DFT-r2SCAN predicts that Hg3BeS4 (I-42m, tetragonal) has a mass density of 6.84 g/cm³, an energy relative to the most stable decomposition products of 50 meV per atom and a cohesive energy of 2.56 eV atom⁻¹.

DFT-r2SCAN predicts that perovskite NdCuO3 (Pnma) has a shear modulus of 77 GPa and an elastic modulus of 200 GPa.

DFT-r2SCAN predicts that ThSiC2 (P21/c) (elements: metals) has a formation energy of the most stable exchange antisite pair of 4.00 eV.

DFT-r2SCAN predicts that GdAg24Al7F48 (P-1, triclinic) has a mass density of 6.02 g/cm³, an energy relative to the most stable decomposition products of 12 meV per atom and a cohesive energy of 4.03 eV atom⁻¹.

DFT-r2SCAN gives SnNb8O21 (P2/c, monoclinic) a bulk elastic modulus of 118 GPa.

DFT-r2SCAN gives Y2HfO5 (Cmcm, orthorhombic) a bulk elastic modulus of 153 GPa.

DFT-r2SCAN gives Nd4Ti26N39 (C2/m, monoclinic) a ΔH_f of -1.64 eV atom⁻¹.

DFT-r2SCAN predicts that PrFeB4 (Pbam, orthorhombic) has a mass density of 6.28 g/cm³ and a D(E_F) of 0.20 per eV per atom.

DFT-r2SCAN gives Ca2Hf3O8 (C2/m, monoclinic) an electron polaron level below the CBM of 1.31 eV, an electron self-trapping energy of 0.21 eV and a depth of the small electron polaron state localised on hafnium of 1.31 eV.

DFT-HSE06 predicts that HoPaO4 (R-3m) (remark: 4f levels left out) has a calculated bandgap of 4.93 eV.

DFT-r2SCAN gives Zn3AlAsS3 (Pmn2_1, orthorhombic) a calculated bandgap of 2.38 eV.

the study of a defect (r2SCAN+rVV10, against HSE06's band edges) predicts that a tantalum-for-molybdenum substitution in Mo2SiS6 (Cmm2, orthorhombic) has an E_form (mid-gap Fermi level, growth conditions favoring the defect) of -0.14 eV.